Calculated properties

trigonal TiNb3Al2C2 (P3m1, No. 156), neutral titanium vacancy, 32-atom host supercell by DFT (PBE) => density of states within about 0.4 eV of the Fermi energy 0.386 states/eV per atom
monoclinic Nb2MoWS4Se4 (Pm, No. 6) by DFT (LDA) => density of states within about 0.4 eV of the Fermi energy 0.507 states/eV per atom
hexagonal MnB2 (P6/mmm, No. 191), iron replacing manganese, substitution level 1/8 by DFT (PBEsol) => density of states within about 0.4 eV of the Fermi energy 0.325 states/eV per atom, DOS spin polarization near EF 15.66 %, net spin magnetization integrated over the cell 0.768 μB, largest on-site spin moment 2.202 μB
cubic HfZrMo4 (F-43m, No. 216), tungsten replacing molybdenum, 6.25% W substitution by DFT (PBEsol) => density of states within about 0.4 eV of the Fermi energy 0.583 states/eV per atom
tetragonal Si4C3Ge (P-4m2, No. 115) by r2SCAN+SOC => density of states within about 0.4 eV of the Fermi energy 0.138 states/eV per atom
antifluorite Ir2P, selenium replacing phosphorus, substitution level 1/8 by DFT (PBE) => density of states within about 0.4 eV of the Fermi energy 0.325 states/eV per atom
Ta2NbC3 (P-3m1), Mo substituting for Ta, 1 in 8 by DFT (PBEsol) => density of states within about 0.4 eV of the Fermi energy 0.331 states/eV per atom
hexagonal ZrRuSi (P-62m, No. 189) by PW91 => density of states within about 0.4 eV of the Fermi energy 0.477 states/eV per atom
L12 Ni3Mn (Pm-3m), Ga substituting for Mn, 1 in 8 by DFT (PBEsol) => density of states within about 0.4 eV of the Fermi energy 1.018 states/eV per atom, DOS spin polarization near EF 10.41 %, net spin magnetization integrated over the cell 32.64 μB, largest on-site spin moment 3.088 μB
trigonal InGaNAs (P3m1, No. 156), sulfur replacing arsenic, 25% S substitution by PBEsol+D3 => density of states within about 0.4 eV of the Fermi energy 0.257 states/eV per atom
trigonal Ti3CN2 (P-3m1, No. 164) by AM05 => density of states within about 0.4 eV of the Fermi energy 0.367 states/eV per atom
P (Cmce) by PBEsol+D3(BJ) => density of states within about 0.4 eV of the Fermi energy 0.089 states/eV per atom
trigonal Si2CGe (P3m1, No. 156), neutral silicon-on-carbon antisite, 36-atom supercell, +2% in-plane biaxial strain, (0001)-oriented in the ordered crystal's frame by GFN1-xTB (tight binding) => density of states within about 0.4 eV of the Fermi energy 0.214 states/eV per atom
tetragonal LiCoAs (P4/nmm, No. 129), neutral cobalt vacancy, 24-atom host supercell by SCAN (remark: doubtful) => density of states within about 0.4 eV of the Fermi energy 0.508 states/eV per atom
trigonal In3GaSb4 (P3m1, No. 156), tellurium replacing antimony (site 3 of 4), 25% Te substitution by PBE+D3 => density of states within about 0.4 eV of the Fermi energy 0.219 states/eV per atom
hexagonal TaNbW2Se8 (P-6m2, No. 187), neutral interstitial tantalum, 36-atom host supercell by DFT (LDA) => density of states within about 0.4 eV of the Fermi energy 0.394 states/eV per atom